{"compound": "rutile TiO2", "space_group": "P42/mnm", "system": "Ta on Ti's site, charge 0, spin 1/2, about C2v symmetry, nucleus: Ti with 6 O at 1.92 to 2.00 Å, 3.56 Å from the atom with the most spin, mean of 2 alike", "method": "HSE06", "remark": "hardly checked against measurements for such a metal; the defect's images may have set the spin's place; much of the isotropic part may be the PAW potential's error; the orbital term is left out, and may be large", "isotropic HFCC of titanium-47 [MHz]": -2.52}